| Compound | Symmetry | Case | Functional | Remark | Result | lab value |
|---|---|---|---|---|---|---|
| In5Te6 | C2/m | biaxial ε_∥ = -1.5%, (010) plane | HSE06 | - | density of states within about 0.4 eV of the Fermi level 0.263 states/eV per atom; energy relative to the unstrained cell 3.115 meV/atom; mean in-plane stress, positive in tension -1.032 GPa | - |
| La2Ni2SnSiAs2 | P4mm | biaxial ε_∥ = +0.5%, (001) plane | PBEsol | - | volume 20.9 Å³ per atom | - |
| CsClF2 | R-3m | - | HLE17 | doubtful | hole mass (harmonic mean over directions) 5.976 m_e | - |
| La12Ga3Al | P4/mmm | - | HSE12+SOC | - | volume 31.0 Å³ per atom | - |
| Sr4Sb2O | I4mm | - | vdW-DF2 | - | elastic constant C33 46.27 GPa; elastic constant C44 24.07 GPa; Poisson's ratio (Hill average) 0.225; longitudinal speed of sound in a polycrystal 3.946 km/s; transverse speed of sound in a polycrystal 2.351 km/s; elastic Debye temperature 242.5 K | - |
| CaNiBr6 | R-3 | - | r²SCAN | - | formation energy -1.07 eV per atom | - |
| NaCl-type GaTe | - | - | PBEsol | - | lattice constant a 5.792 Å; density 6.745 g/cm³; mean distance to the nearest neighbour 2.896 Å | GaTe (monoclinic, C2/m): density = 5.44 g/cm³ |
| Si2H2Cl4 | P21/c | pressurized to 2 GPa | LDA | - | lowest optical phonon at the zone centre (negative if imaginary) 51.81 cm⁻¹ | - |
| CoIn4Cu5 | P3m1 | in the unit cell of CoAg4Cu5 | SOGGA | - | density of states within about 0.2 eV of the Fermi level 0.513 states/eV per atom; largest spin moment on one atom 1.156 μB | - |
| CoIr5Si3 | I-4m2 | - | HSE06 | - | density of states within about 0.2 eV of the Fermi level 0.352 states/eV per atom | - |
| Mg4ZnSeTe4 | Cm | - | r²SCAN | - | shear modulus (Hill average) 15.96 GPa; Young's modulus (Hill average) 42.45 GPa; Poisson's ratio (Hill average) 0.330; longitudinal speed of sound in a polycrystal 3.959 km/s; transverse speed of sound in a polycrystal 1.995 km/s | - |
| NbVZr2Ti4As4 | Amm2 | - | PBEsol | - | formation energy -0.81 eV per atom | - |